First-principles data

- β-Ga$_2$O$_3$ (space group C2/m) doped with 9.5×10²⁰ cm⁻³ Ti substituting for 2.5% of the Ga, periodic array of neutral dopants, site beside 6 O, at the undoped r2SCAN lattice, no spin-orbit coupling: LAK on r2SCAN geometries (remark: not checked against measurements; dopant states pin the Fermi level, so the carrier count is an estimate) mean energy of the second-lowest minority-spin Ti d level in the conduction band (above the valence band edge) 6.02 eV, bottom of the second-lowest minority-spin Ti d level in the conduction band (above the valence band edge) 5.91 eV, top of the second-lowest minority-spin Ti d level in the conduction band (above the valence band edge) 6.11 eV, filling of the second-lowest minority-spin Ti d level in the conduction band 0.0 %, share on Ti of the second-lowest minority-spin Ti d level in the conduction band 61 %
- InGaZnO4 (R3m) with Ti on 25% of the Ga sites (3.1×10²¹ cm⁻³), crystal with Ga and Zn in separate layers, periodic array of neutral dopants, at the undoped r2SCAN lattice, no spin-orbit coupling: r²SCAN (remark: not checked against measurements; dopant states pin the Fermi level, so the carrier count is an estimate) mean energy of the second-lowest minority-spin Ti d level in the conduction band (above the valence band edge) 4.21 eV, bottom of the second-lowest minority-spin Ti d level in the conduction band (above the valence band edge) 3.97 eV, top of the second-lowest minority-spin Ti d level in the conduction band (above the valence band edge) 4.55 eV, filling of the second-lowest minority-spin Ti d level in the conduction band 0.0 %, share on Ti of the second-lowest minority-spin Ti d level in the conduction band 76 %